Compound & Space group & Case & Theory & Remark & Result \\
\hline
tetragonal NiTiGe2 & P4/nmm & (100) surface plane, 5.5 Å thick film & LDA & - & electron work function 4.75 eV \\
Pt5NiAs & Pmmm & Si substituting for As, 1 in 4 & PBEsol & - & energy of substitution -1.43 eV \\
orthorhombic SnAu2BaS4 & I222 & - & PBEsol & - & polycrystalline shear wave velocity 1.281 km s⁻¹; Debye temperature from elastic wave velocities 146.0 K \\
orthorhombic TaLa2N3O & Immm & (100) surface plane, 7.9 Å thick film & PBEsol & - & ionization energy 3.10 eV \\
Be2Ru & P63/mmc & - & LDA & - & DOS near E_F (about ±0.4 eV) 0.633 states/eV per atom \\
tetragonal Sn2MoO6 & P42/mnm & - & LDA & doubtful: it includes the strain energy of another functional's geometry & formation enthalpy -1.94 eV per atom \\
tetragonal Ga7NAs6 & I-4m2 & Al-for-Ga substitution (site 2 of 4), substitution level 1/14 & TM & doubtful: it includes the strain energy of another functional's geometry & energy of substitution -0.17 eV \\
tetragonal Ir2Ta2La & I4/mmm & - & PBEsol & - & bulk modulus K 168 GPa \\
In3GaAl4SbAs7 & Pm & - & MACE-MPA-0 (machine-learned potential) & - & bulk modulus K 58 GPa \\
elpasolite CuNaRb2F6 & - & Cd-for-Cu substitution, substitution level 1/4 & SevenNet-l3i5 (machine-learned potential) & - & energy of substitution -0.61 eV \\
rhombohedral Co4Rh & R-3m & (10-11) surface plane, 6.6 Å thick film & PBEsol & - & γ_surf 2.75 J m⁻² \\
Ge2Se3 & R-3m & P substituting for Se (6-fold site), 1 in 21 & SCAN & - & DOS near E_F (about ±0.4 eV) 0.386 states/eV per atom \\
orthorhombic ZrHf5C3N3 & Amm2 & neutral vacant C site (next to 6 Hf), 24-atom simulation cell & PBEsol & - & DOS near E_F (about ±0.4 eV) 0.268 states/eV per atom \\
cubic InRhRuTi & F-43m & (110) surface plane, 6.6 Å thick film & r2SCAN & - & DOS near E_F (about ±0.2 eV) 0.662 states/eV per atom \\
monoclinic TiNb3Hf2C6 & C2/m & (110) surface plane, 9.0 Å thick film & rev-vdW-DF2 & - & electron work function 3.72 eV \\
tetragonal VNbTi & P4/nmm & (110) surface plane, 8.9 Å thick film & SCAN+rVV10 & doubtful: it includes the strain energy of another functional's geometry & γ_surf 2.38 J m⁻² \\
triclinic Fe2PbP4O14 & P-1 & neutral vacant O site (site 5 of 7), 42-atom simulation cell & r2SCAN & not the ground state & total spin magnetic moment of the cell 20 Bohr magnetons; largest on-site spin moment 4.130 Bohr magnetons \\
hexagonal CuAg3 & P-6m2 & (11-20) surface plane, 8.4 Å thick film & r2SCAN & - & average distance from each atom to its closest neighbor 2.607 angstrom; geometric slab thickness excluding atomic radii 7.111 angstrom; minimum interatomic distance 2.385 angstrom \\
orthorhombic ordered Cd0.4Hg0.6S0.6Se0.4 & Imm2 & (010) surface plane, 4.2 Å thick film & r2SCAN & - & electron affinity 4.13 eV \\
orthorhombic CuAgFeO4 & Imma & neutral vacant Cu site, 28-atom simulation cell & PBEsol+DMFT & - & largest local d moment surviving at long times in the paramagnet 2.944 Bohr magnetons; maximum equal-time d-shell moment 3.190 Bohr magnetons \\
monoclinic VTi2HfO8 & Cm & - & HISS & - & calculated largest eigenvalue gap in the neighborhood of the Fermi level 4.011 eV; calculated gap between the highest occupied and lowest unoccupied levels 4.011 eV; largest on-site spin moment 0.808 Bohr magnetons \\
tetragonal K3OBr & P4/mbm & - & AM05 & doubtful: it includes the strain energy of another functional's geometry & formation enthalpy -1.47 eV per atom \\
Zr2AlSi2 & - & (100) film, about 8 Å thick (on the ordered crystal's own axes), with Ga for the outermost Al & MS-PBEl & - & DOS near E_F (about ±0.2 eV) 0.493 states/eV per atom \\
triclinic InZn3AgS5 & P1 & Sb-for-S substitution (site 2 of 10), substitution level 1/20 & HSE06 & - & energy of substitution 2.85 eV \\